Simulation summary

moganite (SiO₂), (001) face, d_slab = 13.7 Å
functional: WC
electron affinity: 4.80 eV
measured: SiO2 (amorphous): electron affinity = 0.9 eV (298 K)

P, 2D sheet
functional: revTPSS
electron affinity: 4.27 eV

SbGaSe₂Te (space group C2/m, No. 12), 2D sheet, thickness of 2 layers
functional: LDA
electron affinity: 4.87 eV

rock-salt LiI(110), d_slab = 4.3 Å
functional: HSE06@PBE
electron affinity: 1.95 eV
measured: LiI (Fm-3m): electron affinity = 1.4 eV